DFT results

At the r2SCAN level, Ba3RhAg2 (Pnma) shows a field gradient Vzz (Rh) of 5.79 ×10²¹ V/m² and a field gradient's asymmetry (Rh) of 0.48. According to r2SCAN, Sr2Rh4InBi3 (P-4m2) has a resistivity times mean free path along worst axis of 27.9 ×10⁻¹⁶ Ω m². At the r2SCAN level, AgGaCr2O8 (P-3) shows an electron mass (in the ab plane) of 3.2 m_e and an electron mass (along c) of 5.4 m_e. According to r2SCAN, HfTi2Ga (P4/mmm) has an electrons per atom (filled shells, Hf 5d) of 3.2, a band centre from the Fermi level (filled shells, Hf 5d) of -1.81 eV, an electrons per atom (filled shells, Ti 3d) of 2.9, a band centre from the Fermi level (filled shells, Ti 3d) of -1.31 eV, an electrons per atom (filled shells, Ga 4s) of 1.1 and a band centre from the Fermi level (filled shells, Ga 4s) of -7.09 eV.